{"formula": "D022 VAl3", "case": "aluminum-site lead (Pb_Al) (site 1 of 2), 1 in 27", "xc": "DFT (r2SCAN)", "lattice parameter a [Å]": 3.772, "length of lattice vector c [Å]": 8.298, "mean distance between the dopant and its 12 nearest neighbours [Å]": 2.828, "change in average atomic volume [%]": 2.202}
{"formula": "Mg3Y3Cu2Ga", "sg": "P-62m", "case": "magnesium-site zinc (ZnMg), 1 in 9", "xc": "DFT (r2SCAN)", "lattice parameter a [Å]": 7.601, "length of lattice vector c [Å]": 3.862, "mean distance between the dopant and its 12 nearest neighbours [Å]": 3.098, "change in average atomic volume [%]": -1.617}
{"formula": "L12 NbRu3", "case": "ruthenium-site chromium (CrRu), 1 in 24", "xc": "hybrid DFT (HSE06)", "DOS within ~0.4 eV of EF [states/eV per atom]": 0.704, "spin polarization near the Fermi level [%]": 2.22, "max. atomic spin moment ms [μB]": 3.386}
{"formula": "Pd3Ag5", "sg": "Cmmm", "case": "neutral palladium-on-silver antisite defect (PdAg) (site 3 of 3), 32-atom cell", "xc": "r2SCAN+SOC", "DOS within ~0.4 eV of EF [states/eV per atom]": 0.406}
{"formula": "CaMg2V2O8", "sg": "R3m", "xc": "DFT-PBEsol", "formation energy [eV/atom]": -2.62}
{"formula": "Sr2PtZn3Ga4", "sg": "P-4m2", "case": "neutral platinum-on-zinc antisite defect (PtZn) (5-fold site), 30-atom cell", "xc": "DFT (r2SCAN)", "DOS within ~0.4 eV of EF [states/eV per atom]": 0.405}
{"formula": "Hf2Ti5N7", "sg": "R-3m", "xc": "PET-MAD-S 1.6 (machine-learned potential)", "formation energy [eV/atom]": -1.95}
{"formula": "Na3MgHP2O8", "sg": "P-1", "case": "Si substituting for P, 1 in 6", "xc": "DFT-PBEsol", "energy of substitution [eV]": 1.72}
{"formula": "ZrW2O8", "sg": "P-3m1", "xc": "rVV10", "average electron effective mass [mₑ]": 0.82}
{"formula": "Ba2TeSe", "sg": "P4/mmm", "xc": "DFT-PBEsol", "ΔH_mix relative to BaTe (Pm-3m) and BaSe (Pm-3m) [meV/atom]": 32.92}
{"formula": "CdHg4ZnS6", "sg": "Cm", "case": "(010) surface, 18.4 Å film", "xc": "HISS", "E_vac − E_VBM [eV]": 6.66}
{"formula": "Sr3Mg2", "sg": "P4/mbm", "case": "Ca substituting for Sr (4-fold site), 1 in 18", "xc": "mBEEF", "remark": "doubtful: it includes the strain energy of another functional's geometry", "energy of substitution [eV]": -0.01}
{"formula": "ordered Hf0.5Zr1.5TiNi", "sg": "I4mm", "xc": "optB88-vdW", "remark": "doubtful: it includes the strain energy of another functional's geometry", "ΔH_mix relative to Hf2TiNi (P4/mmm) and Zr2TiNi (P4/mmm) [meV/atom]": -0.910}
{"formula": "ordered W0.5Mo0.5Rh", "sg": "I4/mmm", "case": "neutral rhodium vacancy (VRh), 32-atom cell", "xc": "hybrid DFT (HSE06)", "DOS within ~0.4 eV of EF [states/eV per atom]": 0.498}
{"formula": "Rb2BaSn2Se4", "sg": "C2/m", "case": "Sb substituting for Se (6-fold site), 1 in 12", "xc": "PBEsol+D3(BJ)", "remark": "doubtful: it includes the strain energy of another functional's geometry", "energy of substitution [eV]": 1.79}
{"formula": "Pd2GeO6", "sg": "C2/m", "case": "freestanding sheet, 2 layers", "xc": "HSEsol", "CBM depth below vacuum [eV]": 6.30}
{"formula": "Ta2WS5Se", "sg": "Cm", "case": "sulfur-site tellurium (TeS) (site 3 of 3), 1 in 20", "xc": "optB88-vdW", "remark": "doubtful: it includes the strain energy of another functional's geometry", "energy of substitution [eV]": 1.72}
{"formula": "SrPdIn", "sg": "Pnma", "xc": "DFT (r2SCAN)", "DOS within ~0.4 eV of EF [states/eV per atom]": 0.503}
{"formula": "Co3Zn", "sg": "P-6m2", "xc": "DFT-PBEsol", "DOS within ~0.4 eV of EF [states/eV per atom]": 0.957, "spin polarization near the Fermi level [%]": -37.07, "max. atomic spin moment ms [μB]": 1.576}
{"formula": "Mo3Co3Al2", "sg": "R32", "case": "aluminum-site copper (CuAl), 1 in 8", "xc": "hybrid DFT (HSE06)", "DOS within ~0.4 eV of EF [states/eV per atom]": 0.599}
{"formula": "TaW2Mo", "sg": "Fm-3m", "xc": "DFT-PBEsol", "elastic tensor component C44 [GPa]": 111.5, "Poisson's ratio (Voigt–Reuss–Hill average)": 0.308, "longitudinal sound speed in the polycrystalline material [km/s]": 5.185, "transverse elastic wave velocity in the polycrystal [km/s]": 2.729, "Debye temperature from elastic constants [K]": 360.7}
{"formula": "SrFeO2Cl", "sg": "C2/m", "case": "(100) surface, 9.5 Å film", "xc": "HSE12s", "remark": "not the ground state", "calculated Eg [eV]": 2.56}
{"formula": "Cs2Zn3S4", "sg": "Ibam", "case": "neutral zinc vacancy (VZn) (site 1 of 2), 36-atom cell", "xc": "DFT (r2SCAN)", "total spin magnetic moment of the cell [μB]": 2, "max. atomic spin moment ms [μB]": 0.294}
{"formula": "GeTe", "sg": "P3m1", "case": "freestanding sheet, 2 layers", "expt.": "GeTe (R3m): electron affinity = 4.2 eV (2e+20 carriers per cm³, from Al-Al2O3-GeTe junction, tunnelling)", "xc": "r2SCAN+rVV10", "remark": "doubtful", "CBM depth below vacuum [eV]": 4.03}